| compound | case | method | remark | emission width at 0 K (hole capture at charge -1) [eV] |
|---|---|---|---|---|
| monoclinic hafnium(IV) oxide | nearest-neighbor Sn_{Hf}–Vac_{O} pair, O site type: 3 × Hf at mean 2.08 Å, spin polarization 0 μB at q = 0 and 1 μB at q = -1 | HISS | the host also self-traps holes; such values missed their lab check | 0.45 |